DFT results

1. (010) ordered Cd<sub>0.6</sub>Zn<sub>0.4</sub>S surface in Cm, t<sub>film</sub> = 4.0 Å: HSEsol calculated direct band gap 3.263 eV